{"compound": "low-density non-crystalline InGaZnO4 (mass density 5.24 g/cm³)", "system": "H atom (of a hydroxyl; nearest O at 0.982 and 1.92 Å; its O has Ga at 1.84 Å (which has 4 O), Zn at 2.00 Å (4 O)) at interstitial H (charge +1; as a hydroxyl; nearest metals Ga at 2.3 Å, Zn at 2.6 Å, Zn at 2.8 Å, Ga at 3.3 Å and In at 3.5 Å)", "method": "LAK on r2SCAN geometries", "remark": "such values missed their lab check, which had only other elements; a learned potential made the glass", "quadrupolar coupling C_Q(²H) [MHz]": 0.242, "quadrupolar asymmetry": 0.11}
{"compound": "c-indium sesquioxide", "system": "Vac_{In}-Sn_{In}, charge -1, spin 1/2, on the In site with 6 O at a mean 2.18 Å and the In site with 6 O at a mean 2.19 Å, about C1 symmetry, nucleus: In with 6 O at 2.08 to 2.28 Å, 2.28 Å from the atom with the most spin", "method": "HSE06", "remark": "this charge is never the stable one; the isotropic part lacks core polarization", "smallest-magnitude principal component of the indium-115 hyperfine interaction [MHz]": -118, "intermediate-magnitude principal value of the ¹¹⁵In hyperfine tensor [MHz]": -119, "largest-magnitude principal value of the ¹¹⁵In hyperfine tensor [MHz]": -122}
{"compound": "ionizing electron–HfCl3(NCO) collision in the gas phase that yields the HfCl3 cation, a neutral NCO fragment and 2 free electrons", "method": "PBE0-D3(BJ)//ωB97X-D3(BJ)", "remark": "not checked against measurements", "thermodynamic energy threshold E_thr at 0 K [eV]": 13.15}
{"compound": "beta-Si3N4", "space_group": "P63/m", "system": "Hf on Si's site next to P on Si's site, charge -3, C1 symmetry, atom: the defect's P, with 2 N as neighbours", "method": "r2SCAN", "remark": "further local modes may be missing", "N–P–N bond angle [degrees]": 102}
{"compound": "germanium", "space_group": "Fd-3m", "system": "nitrogen replacing germanium at the intrinsic stacking fault on the (111) plane, q = 0, with its own carrier (heavy-doping limit), referenced to the same site in the bulk", "method": "PBEsol on rescaled r2SCAN geometries (VASP)", "remark": "not checked against measurements", "relative energy of the site with local hexagonal stacking at a distance of 0.4 Å from the middle of the fault [eV]": -0.055, "relative energy of the site with local hexagonal stacking at a distance of 2.9 Å from the middle of the fault [eV]": 0.009}
{"compound": "isolated Cu adatom on 1 ML pseudomorphic Co/Cu(100)", "method": "r2SCAN+rVV10", "remark": "not checked against measurements; the added element's arrangement is assumed", "minimum activation energy for surface diffusion by hopping [eV]": 0.616}
{"compound": "diamond cubic Si", "space_group": "Fd-3m", "system": "Se on Si's site, charge +1, 1 unpaired electron, no free-carrier scattering, 1e20 defects/cm³", "method": "r2SCAN + T-matrix and Boltzmann transport", "remark": "this method missed its lab check on dopants that give free carriers; leaves out scattering by the defect's spin or reorientation", "decrease in the lattice contribution to the thermal conductivity at 300 K [%]": 56, "added lattice thermal resistivity Δ(1/κL) at 300 K [m K/kW]": 7.8}
{"compound": "single W_Si defect 0.5 Å beneath the Si-terminated t-MoSi2(112) surface", "method": "r2SCAN+rVV10 on rescaled rev-vdW-DF2 geometries", "remark": "the same calculation in rev-vdW-DF2 missed its lab check on pure metals; metastable, as a structure with a displaced host atom lies lower", "W_Si defect formation energy with chemical potentials from solid W and solid Si [eV]": 2.57, "E_seg (vs. equivalent site 4.4 Å deep, negative when this site is preferred) [eV]": -0.16}